{"formula": "monoclinic HfO2", "sg": "P21/c", "case": "Hf-site Sr (SrHf), M_tot = 0 μ_B at q = 0, M_tot = 1 μ_B at q = -1, metastable state at q = 0", "xc": "HISS", "remark": "one charge is never the lowest (negative U); from an extrapolated curve; such values missed their lab check", "lattice relaxation energy in charge state 0, starting from the relaxed structure of charge state -1 [eV]": 3.04, "S (q = 0, from the q = -1 geometry)": 64}
{"formula": "4H-SiC", "sg": "P63mc", "case": "Si-site Tc (TcSi), at the k site of Si, total magnetic moment 2 μ_B for q = +1 and 1 μ_B for q = 0", "xc": "DD-r2SCAN", "remark": "such values missed their lab check", "lattice relaxation energy in charge state +1, starting from the relaxed structure of charge state 0 [eV]": 0.26, "S (q = +1, from the q = 0 geometry)": 4.2, "1D effective phonon energy ħΩ, charge +1, +1/0 CCD [meV]": 50, "lattice relaxation energy in charge state 0, starting from the relaxed structure of charge state +1 [eV]": 0.25, "S (q = 0, from the q = +1 geometry)": 4.0, "1D effective phonon energy ħΩ, charge 0, +1/0 CCD [meV]": 49}
{"formula": "diamond cubic Si", "case": "Sc interstitial defect (Sc_i), net spin moment: 1 μB for charge +2, 2 μB for charge +1", "xc": "HSE06", "remark": "the spin is unsure; such values missed their lab check", "lattice relaxation energy in charge state +2, starting from the relaxed structure of charge state +1 [eV]": 0.06, "S (q = +2, from the q = +1 geometry)": 2.3, "1D effective phonon energy ħΩ, charge +2, +2/+1 CCD [meV]": 27, "lattice relaxation energy in charge state +1, starting from the relaxed structure of charge state +2 [eV]": 0.06, "S (q = +1, from the q = +2 geometry)": 2.2, "1D effective phonon energy ħΩ, charge +1, +2/+1 CCD [meV]": 26}
{"formula": "β-Si3N4", "case": "N-site Se (SeN), N site, CN = 3 (Si), d_avg = 1.74 Å, M = 0 μB (q = -1), 1 μB (q = -2), metastable at q = -1", "xc": "DD-r2SCAN", "remark": "it has rearranged away from the named sites; one charge is never the lowest (negative U); such values missed their lab check", "lattice relaxation energy in charge state -1, starting from the relaxed structure of charge state -2 [eV]": 1.13, "S (q = -1, from the q = -2 geometry)": 44, "1D effective phonon energy ħΩ, charge -1, -1/-2 CCD [meV]": 22, "lattice relaxation energy in charge state -2, starting from the relaxed structure of charge state -1 [eV]": 1.28, "S (q = -2, from the q = -1 geometry)": 46, "1D effective phonon energy ħΩ, charge -2, -1/-2 CCD [meV]": 24}
{"formula": "α-quartz SiO2", "sg": "P3221", "case": "Si-site Mg neighboring a H interstitial defect (Mg_Si–H_i), net spin moment: 1 μB for charge +2, 0 μB for charge +1", "xc": "HSE06", "remark": "it has rearranged away from the named sites; the same atoms are lower as another defect; from an extrapolated curve; such values missed their lab check", "lattice relaxation energy in charge state +2, starting from the relaxed structure of charge state +1 [eV]": 1.29, "S (q = +2, from the q = +1 geometry)": 30}
{"formula": "wurtzite GaN", "sg": "P63mc", "case": "Cu on Ga's site, net spin 1 μB at charge -1 and 0 μB at charge -2", "xc": "DD-r2SCAN", "remark": "such values missed their lab check", "lattice relaxation energy in charge state -1, starting from the relaxed structure of charge state -2 [eV]": 0.51, "S (q = -1, from the q = -2 geometry)": 8.3, "1D effective phonon energy ħΩ, charge -1, -1/-2 CCD [meV]": 55, "lattice relaxation energy in charge state -2, starting from the relaxed structure of charge state -1 [eV]": 0.48, "S (q = -2, from the q = -1 geometry)": 8.2, "1D effective phonon energy ħΩ, charge -2, -1/-2 CCD [meV]": 51}